Simulation summary

Within DFT-HSE06, Be on In's site next to C on P's site in zinc-blende InP [F-43m] (remark: Be_In–C_P(+3) has rearranged away from the named sites) is found to have an Eb for (Be_In–C_P)••• formed from Be_In′ + C_P′ + 5 h⁺ (energy cost of separating the pair) of 0.84 eV. N at the O position next to Ga at the Al position in corundum (Al2O3) was studied in DFT-HSE06 (remark: Ga_Al–N_O(+4) may not be converged; N_O(+4) may not be converged), where its Eb for Fermi energy at the valence band edge (energy cost of separating the pair) equals 0.13 eV. Within DFT-HSE06, N at the O position next to Ga at the Si position in α-quartz SiO2 is found to have an Eb for (Ga_Si–N_O)• formed from Ga_Si× + N_O• (energy cost of separating the pair) of 2.25 eV, an Eb for (Ga_Si–N_O)× formed from Ga_Si× + N_O× (energy cost of separating the pair) of 1.70 eV, an Eb for (Ga_Si–N_O)′ formed from Ga_Si′ + N_O× (energy cost of separating the pair) of 0.14 eV and an Eb for (Ga_Si–N_O)′′ formed from Ga_Si′ + N_O′ (energy cost of separating the pair) of -1.56 eV. P at the Si position next to P at the Si position in zircon-type HfSiO4 was studied in DFT-HSE06 (remark: some electrons of P_Si–P_Si(-6) may be the host's own; P_Si–P_Si(-6) may not be converged; the host may rearrange around P_Si–P_Si(-6); some electrons of P_Si(-5) may be the host's own; P_Si(-5) may not be converged), where its Eb for Fermi energy at the conduction band edge (energy cost of separating the pair) equals -2.34 eV.